DFT results

Formula & Symmetry & System & Theory & Remark & Magnetic moment [μB/atom] \\
\hline
MnZnGa$_{4}$O$_{8}$ & F$\bar{4}$3m & +2% biaxial strain in the (111) plane, other dimensions held & r²SCAN & - & 0.36 \\
Na$_{2}$AuCoO$_{4}$ & Pm & at 8 GPa & r²SCAN & - & 0.00 \\
Mo$_{3}$Co$_{3}$Cu & R3m & at 8 GPa & r²SCAN & - & 0.64 \\
CaV$_{2}$In$_{4}$ & I4/mmm & on the lattice of CaTi2In4 & r2SCAN+rVV10 & - & 0.65 \\
B1 neptunium monotelluride & - & - & HSE06 & - & 2.29 \\
Mn$_{3}$N & P6$_{3}$22 & +1.6% biaxial strain in the (10-10) plane & HLE17 & - & 2.54 \\
Cr$_{5}$Ir & P4/mmm & at 8 GPa & r²SCAN & doubtful & 0.41 \\
TiVCr$_{2}$N$_{4}$ & Pmmm & at 4 GPa & LAK & - & 0.69 \\